crystal; case; functional; remark; result
amorphous 4:2:3 indium-gallium-zinc oxide; O atom (neighbours Ga at 1.86 Å (which has 4 O), In at 2.18 Å (6 O), In at 2.18 Å (6 O)), non-defective cell, melt-quench realization 5; LAK ΔSCF on r2SCAN geometries; "not checked against measurements; a learned potential made the glass"; O 1s core-level shift (CLS) from the mean O binding energy in the pristine film 0.24 eV
the gas-phase dissociative ionization e⁻ + AlMe3(NCMe) → AlMe2(NCMe)⁺ + CH3 + 2 e⁻; NCMe: acetonitrile; ωB97M-V//ωB97X-D3(BJ); not checked against measurements; thermodynamic threshold (T = 0 K) 8.16 eV
2H-WSe2 (P63/mmc) with a substitutional Ta_W density of 3.2×10²⁰ cm⁻³ (2% of the W sublattice); periodically doped bulk layered solid, neutral dopants, cell held at the pristine r2SCAN+rVV10 size and shape, no spin-orbit interaction; r2SCAN on r2SCAN+rVV10 geometries; "not checked against measurements; the sampled k-points may miss some valleys"; "penetration of the Fermi level into the valence band 0.176 eV; CBM position above EF 1.289 eV"
layer of NH adsorbed on the nitrogen-terminated (10-11) face of epsilon-TaN; periodic surface cell of 1.12 square nanometres; rev-vdW-DF2; -; "work function of the adsorbate-covered surface at 0.9 per nm² 4.10 eV; mean atoms-in-molecules (Bader) net charge per adsorbate at 0.9 per square nanometre -1.07 e; work function of the adsorbate-covered surface at 3.6 per nm² 3.67 eV; mean atoms-in-molecules (Bader) net charge per adsorbate at 3.6 per square nanometre -1.06 e; work function of the adsorbate-covered surface at 4.5 per nm² 3.85 eV; mean atoms-in-molecules (Bader) net charge per adsorbate at 4.5 per square nanometre -1.02 e"
polar orthorhombic Hf0.5Zr0.5O2 with Ce substituting for 6.25% of the cations; (001)-oriented film at -2% epitaxial strain, biaxial, one Hf15Zr15Ce2O64 special quasirandom structure, uniform switching through the Pbcm phase, oxygen ions passing through the cation planes; DFT-r2SCAN; "the same calculation in r2SCAN+rVV10 missed its lab check; real films switch at far lower fields"; "theoretical intrinsic coercivity from the steepest slope of the polarization-reversal path, forward 18.5 MV/cm; intrinsic Ec from the steepest slope of the path (backward) 18.5 MV/cm"
Ge; Se_Ge defect; DFT-HSE06; "a further charge may be stable; a charge may not be stable; this method missed its lab check"; max. stable charge state q 2 e
hydroxylated α-Al2O3(0001), with 15.3 bridging OH per nm²; "band of the bend of OH bonded to two Al (mixed with the bend of OH bonded to two Al and Hf; the 2nd highest in wavenumber of 3 such; one mode per cell) at the reacting site after the step O-H* + Hf(OMe)4 → O-Hf(OMe)3* + MeOH, 1.4 nm² cell"; DFT-PBEsol; "not checked against measurements; the product may have lower forms; rough, from few k-points"; in-plane IR intensity per cell (x + y) 28 km/mol
O3 adsorbed on aminated monoclinic HfO2(001), with 3.8 bridging NH2 and 3.8 bridging OH per nm²; not dissociated, surface concentration 0.95E14 cm-2; ωB97M-V//r2SCAN+rVV10; "not checked against measurements; the surface is metastable, as it has a lower form; at best metastable, as a reacted form is lower in r2SCAN+rVV10; a bond of the surface opens"; adsorption energy (negative if bound) -1.48 eV